{"formula": "Ba4Ge2SeS7", "sg": "P1", "case": "using the Ba4Si2SeS7 cell parameters", "xc": "r²SCAN", "calculated energy gap [eV]": 2.60}
{"formula": "Sn2Ge5Pb", "sg": "R3m", "xc": "r²SCAN", "N(E) within ~0.2 eV of E_F [states/eV per atom]": 0.114, "isotropic shear modulus μ (Hill approximation) [GPa]": 29.60, "polycrystalline Young's modulus (Hill) [GPa]": 74.46, "elastic modulus C11 [GPa]": 91.54, "elastic modulus C12 [GPa]": 32.37, "elastic modulus C13 [GPa]": 26.55}
{"formula": "BaSeBr", "sg": "Immm", "case": "-1.5% uniaxial strain along [010]", "xc": "GGA-PBEsol", "remark": "without LO-TO splitting", "highest optical phonon frequency at Γ [cm-1]": 269}
{"formula": "HfTiSe2Te2", "sg": "P-3m1", "case": "under uniaxial strain of +1% in the [11-20] direction", "xc": "r2SCAN+D3(BJ)", "calculated energy gap [eV]": 0.00}
{"formula": "Fr2CuAgO4", "sg": "Amm2", "case": "+3% uniaxial strain along [100], other dimensions held", "xc": "r²SCAN", "E_strained − E_unstrained [meV/atom]": 8.972, "σ_uniaxial (tensile > 0) [GPa]": 3.863}
{"formula": "V5Ag", "sg": "Cmmm", "xc": "PET-OMAD-S (machine-learned potential)", "bulk elastic modulus [GPa]": 173}
{"formula": "Na2LiN9", "sg": "C2/m", "xc": "GGA-PBEsol", "hole effective mass (harmonic mean over directions) [m0]": 2.201, "Γ-point frequency of the computational cell's topmost phonon branch [cm-1]": 2183, "ΔE_mix vs. R-3m NaN3 and R-3m LiN3 [meV/atom]": 8.232}
{"formula": "CaCoS2O8", "sg": "C2/m", "xc": "GGA-PBEsol", "lowest optical phonon frequency at Γ (imaginary shown as negative) [cm-1]": -31.52}
{"formula": "TaPTe", "sg": "C2/m", "xc": "DFT-LDA", "N(E) within ~0.4 eV of E_F [states/eV per atom]": 0.457}
{"formula": "TlAuI2", "sg": "C2/m", "case": "under uniaxial strain of +0.5% in the [001] direction", "xc": "DD-r2SCANH", "calculated E_g (direct) [eV]": 3.538}
{"formula": "rhombohedral germanium telluride", "case": "strained +2.25% in shear between [0001] and [1-100]", "xc": "r²SCAN", "lowest optical phonon frequency at Γ (imaginary shown as negative) [cm-1]": 103.6}
{"formula": "Mg4NiRh", "sg": "Cmmm", "case": "(010) biaxial strain, ε_∥ = -3%, ε_⊥ = 0", "xc": "GGA-PBEsol", "remark": "without LO-TO splitting", "highest optical phonon frequency at Γ [cm-1]": 335}
{"formula": "Hf4BN3", "sg": "Pm-3m", "xc": "HSE", "N(E) within ~0.2 eV of E_F [states/eV per atom]": 0.210}
{"formula": "MgCdSnS3", "sg": "P3m1", "case": "(11-20) biaxial strain, ε_∥ = +1%, ε_⊥ = 0", "xc": "r2SCAN-L", "E_strained − E_unstrained [meV/atom]": 1.649, "average in-plane stress (tensile positive) [GPa]": 1.580}
{"formula": "PdAg3N", "sg": "Pm-3m", "xc": "OFR2", "average volume per atom [Å³/atom]": 15.0}
{"formula": "TeSe2", "sg": "C2/m", "case": "under uniaxial strain of +1% in the [001] direction", "xc": "r2SCAN+D4", "average volume per atom [Å³/atom]": 28.4}
{"formula": "MnCu4In", "sg": "F-43m", "xc": "GGA-PBEsol", "total magnetic moment per atom [μ_B/atom]": 0.67}
{"formula": "La2CuC", "sg": "Immm", "case": "on the lattice of La2RuC", "xc": "HSE", "calculated energy gap [eV]": 0.00}
{"formula": "Ba2SrIn2As3P", "sg": "Cm", "xc": "SOGGA", "calculated energy gap [eV]": 0.00}
{"formula": "ScRh3B2", "sg": "P6/mmm", "case": "strained +4.5% in shear between [0001] and [1-100]", "xc": "GGA-PBEsol", "lowest optical phonon frequency at Γ (imaginary shown as negative) [cm-1]": -26.65}
{"formula": "HfTiGa2", "sg": "P4/mmm", "xc": "optB88-vdW", "average volume per atom [Å³/atom]": 17.2}
{"formula": "In2Al3As4Sb", "sg": "R3m", "xc": "LAK", "calculated energy gap [eV]": 1.14}
{"formula": "zinc-blende cadmium sulfide", "sg": "F-43m", "case": "under uniaxial strain of +2.4% in the [111] direction", "xc": "DFT-LDA", "E_strained − E_unstrained [meV/atom]": 2.995, "σ_uniaxial (tensile > 0) [GPa]": 1.795}
{"formula": "AsSe4SF", "sg": "P1", "xc": "HSE06+D3(BJ)", "formation enthalpy [eV/atom]": -0.34}